Within MACE-MPA-0 (machine-learned potential), TiHfCN (space group P-6m2) ((4,4) superlattice) is found to have an average volume per atom of 11.1 Å³/atom.
A two-dimensional structure of FeBr2 was studied in PET-OMat-S (machine-learned potential) (remark: doubtful: it includes the strain energy of another functional's geometry), where its enthalpy of formation equals -0.57 eV per atom.
Within SevenNet-l3i5 (machine-learned potential), LuCsS2 (space group R-3m) is found to have an average volume per atom of 28.2 Å³/atom.
A two-dimensional structure of MoSeTe (180°-twisted bilayer, Se-on-Mo stacking) was studied in PBE+D3(BJ), where its cell parameter a equals 3.389 Å, its avg. NN distance r_NN equals 2.599 Å, its separation of the outermost nuclei along the surface normal equals 10.11 Å and its centre-to-centre interlayer spacing equals 6.613 Å.
Ti2ZrHfSi2Ge2 (space group Pm) ((1,1) superlattice) was studied in DFT (r2SCAN), where its mean density of states in a window of roughly ±0.4 eV centred on E_F equals 0.344 states/eV per atom.
SnTaBa2O6 (space group R-3m) ((2,2) superlattice) was studied in DFT (PBEsol), where its computed bandgap equals 0.00 eV.
Within SevenNet-0 (machine-learned potential), Co2Pt3PdNi2 (space group Pmm2) is found to have a bulk modulus B of 213 GPa.
Within DFT (PBE), Pb2GeSn (space group P3m1) is found to have a mean density of states in a window of roughly ±0.4 eV centred on E_F of 0.335 states/eV per atom.
Within PBE+D3(BJ), a two-dimensional structure of In2ZnS4 (2L, θ = 180°, S aligned over a deeper S atom) is found to have a cell parameter a of 3.876 Å, an avg. NN distance r_NN of 2.440 Å, a separation of the outermost nuclei along the surface normal of 21.72 Å and a centre-to-centre interlayer spacing of 12.23 Å.
TiNbRe2 (space group C2/m) was studied in DFT (r2SCAN), where its computed bandgap equals 0.00 eV.
Within DFT (PBEsol), AuKRb2O (space group P4/mmm) is found to have an average volume per atom of 31.3 Å³/atom.
TlKTeCl6 (space group F-43m) ((1,1) superlattice) was studied in PW91, where its average electron effective mass equals 0.45 m₀.
PtRuNi2Si2Ge2 (space group P1) (2 + 2 superlattice) was studied in DFT (PBEsol), where its mean density of states in a window of roughly ±0.4 eV centred on E_F equals 0.364 states/eV per atom.
ThSiTe (space group I4/mmm) was studied in DFT (r2SCAN), where its average volume per atom equals 26.9 Å³/atom.
Within PET-OMat-S (machine-learned potential), a sheet of GaS (remark: doubtful: it includes the strain energy of another functional's geometry) is found to have an enthalpy of formation of -0.65 eV per atom.
Within DFT (PBEsol), Al2CuCo (space group P21) is found to have a ρ of 5.939 g/cc, an avg. NN distance r_NN of 2.395 Å, a cell parameter a of 4.610 Å, a b of 4.626 Å, a c-axis lattice parameter of 4.626 Å and a β (conventional cell) of 90.35 degrees.
Within HSE03, a two-dimensional structure of CdCl2 is found to have an E_vac − E_CBM of 3.64 eV.
Al3Ga3P4As2 (space group Cm) (2 + 2 superlattice) was studied in DFT (PBEsol), where its ρ equals 3.700 g/cc, its avg. NN distance r_NN equals 2.375 Å, its cell parameter a equals 20.22 Å, its b equals 3.904 Å, its c-axis lattice parameter equals 12.82 Å and its β (conventional cell) equals 90.00 degrees.
Within DFT (PBE), PtFe2B3 (space group Cmcm) (remark: not the ground state) is found to have a ρ of 10.52 g/cc, an avg. NN distance r_NN of 1.995 Å, a cell parameter a of 2.989 Å, a b of 7.419 Å, a c-axis lattice parameter of 9.661 Å and an average bond length from Pt to its 7 closest atoms of 2.263 Å.
Within HSE06@PBE, a two-dimensional structure of InS is found to have an E_vac − E_CBM of 4.26 eV.
Within PW91, Sn2Zr2S4SeTe3 (space group Pm) ((2,2) superlattice) is found to have a computed bandgap of 0.00 eV.
Within PBE+D3(BJ), a two-dimensional structure of NbS2 (bilayer, parallel stacking, S over S) is found to have a cell parameter a of 3.306 Å, an avg. NN distance r_NN of 2.467 Å, a separation of the outermost nuclei along the surface normal of 9.512 Å and a centre-to-centre interlayer spacing of 6.375 Å.
Within DFT (LDA), a two-dimensional structure of Sb2Se2Te is found to have an E_vac − E_CBM of 4.86 eV.
Within PBE+D3(BJ), a two-dimensional structure of GaInS2 (180°-twisted bilayer, S-on-In stacking) is found to have a cell parameter a of 3.729 Å, an avg. NN distance r_NN of 2.445 Å, a separation of the outermost nuclei along the surface normal of 12.89 Å and a centre-to-centre interlayer spacing of 7.949 Å.
ScGaIn2O6 (space group P-6m2) (1 + 1 superlattice) was studied in SevenNet-l3i5+D3(BJ) (machine-learned potential), where its average volume per atom equals 12.4 Å³/atom.
Within DFT (r2SCAN), CdMg3S4 (space group Cm) is found to have an enthalpy of formation of -1.44 eV per atom.
Li2Cu2TiS4 (space group Cm) (2 + 2 superlattice) was studied in PET-OMAD-S (machine-learned potential), where its enthalpy of formation equals -0.99 eV per atom.
cubic SrTiO3 (space group Pm-3m) was studied in DFT (r2SCAN) (remark: doubtful), where its orientationally averaged effective hole mass (harmonic average) equals 1.157 m₀.
Within DFT (PBE), a two-dimensional structure of PtO2 (remark: doubtful: it includes the strain energy of another functional's geometry) is found to have an enthalpy of formation of -0.46 eV per atom.
Within DFT (PBE), SiGeTeS3 (space group P1) (1 + 1 superlattice) (remark: doubtful) is found to have an orientationally averaged effective hole mass (harmonic average) of 1.170 m₀.
A two-dimensional structure of NbOS (2L, θ = 180°, O-over-hollow registry) was studied in DFT (LDA), where its mean density of states in a window of roughly ±0.2 eV centred on E_F equals 1.189 states/eV per atom.
Within DFT (LDA), PdNiPt2Ge4 (space group P21) ((2,2) superlattice) is found to have a computed bandgap of 0.00 eV.